1. WMoS3Se [No. 156], Ta at the W position (site 1 of 2), 1 out of 6: PBE+D3(BJ) (remark: doubtful) cell spin magnetic moment 0.181 μB, largest atomic spin magnetic moment 0.033 μB
2. Mg3ZnO4 [No. 221], neutral missing Zn atom, 32 atoms per supercell: r²SCAN+D3(BJ) cell spin magnetic moment 2 μB, largest atomic spin magnetic moment 0.138 μB
3. Sc4AlInN6 [Cmmm], neutral N vacancy (site 1 of 4), 24-atom cell: LAK (remark: doubtful) cell spin magnetic moment 0.185 μB, largest atomic spin magnetic moment 0.029 μB
4. AlN (aluminium nitride) [No. 216], Ge at the Al position, 1 out of 27: PBE+D3 (remark: doubtful) cell spin magnetic moment 0.405 μB, largest atomic spin magnetic moment 0.011 μB